First-principles data

substoichiometric polar Pca2_1 Hf0.75Zr0.25O2 with uncompensated oxygen vacancies occupying 3.12% of the O sublattice, stress-free, one quasi-random Hf24Zr8O62 cell, uniform polarization reversal with oxygen crossing the cation planes, through Pbcm / LDA (remark: not checked against measurements) / switching barrier 129.8 meV per formula unit / energy of the reversed state relative to the start, with the dopants left in place 1.3 meV per formula unit / spontaneous polarization (half the charge switched along c) 65.5 μC/cm²
La-substituted wurtzite GaN (16.7% cation-site substitution), (0001) film at -2% biaxial strain, one quasi-random Ga40La8N48 cell, lowest unconstrained path found for polarization reversal in 48 formula units / GGA-PBEsol (remark: not checked against measurements) / switching barrier 66.6 meV per formula unit
Sc-substituted wurtzite AlN (25% cation-site substitution), (0001) film at -3% biaxial strain, one quasi-random Al36Sc12N48 cell, lowest unconstrained path found for polarization reversal in 48 formula units / r2SCAN+rVV10 (remark: not checked against measurements) / switching barrier 86.6 meV per formula unit
wurtzite GaN with B on 16.7% of the cation sites, (0001) film at +2% biaxial strain, one quasi-random Ga40B8N48 cell, uniform polarization reversal through the layered hexagonal structure / LDA (remark: not checked against measurements) / switching barrier 393.3 meV per formula unit / energy of the reversed state relative to the start, with the dopants left in place 1.6 meV per formula unit
wurtzite GaN with Li on 12.5% of the cation sites and Nb on 12.5% of the cation sites, stress-free, one quasi-random Ga36Li6Nb6N48 cell, lowest unconstrained path found for polarization reversal in 48 formula units / LDA (remark: not checked against measurements; the saddle is unconfirmed) / switching barrier 68.9 meV per formula unit
polar orthorhombic (Pca21) HfO2 with Ba on 9.38% of the cation sites and compensating vacancies on 4.69% of the O sites, stress-free, one quasi-random Hf29Ba3O61 cell, uniform polarization reversal with oxygen crossing the cation planes, through Pbcm / GGA-PBEsol (remark: not checked against measurements; a more distorted form of the stress-free polar phase is lower; includes an atom's hop to another site) / switching barrier 102.2 meV per formula unit / energy of the reversed state relative to the start, with the dopants left in place -59.2 meV per formula unit / spontaneous polarization (half the charge switched along c) 65.3 μC/cm²
polar o-ZrO2 (Pca21) with 12.5% Y on the cation sublattice, 3.12% compensating vacancies on the O sublattice and sequential dopant filling of neighboring cation planes normal to the a axis, stress-free, Zr28Y4O62 cell, uniform polarization reversal with oxygen crossing the cation planes, through Pbcm / r2SCAN+rVV10 (remark: not checked against measurements; the polar phase is strongly distorted; includes an atom's hop to another site) / switching barrier 147.4 meV per formula unit / energy of the reversed state relative to the start, with the dopants left in place 13.9 meV per formula unit / spontaneous polarization (half the charge switched along c) 68.2 μC/cm²
B-substituted wurtzite AlN (8.33% cation-site substitution), (0001) film at -2% biaxial strain, one quasi-random Al44B4N48 cell, uniform polarization reversal through the layered hexagonal structure / LDA (remark: not checked against measurements) / switching barrier 521.4 meV per formula unit / energy of the reversed state relative to the start, with the dopants left in place 0.0 meV per formula unit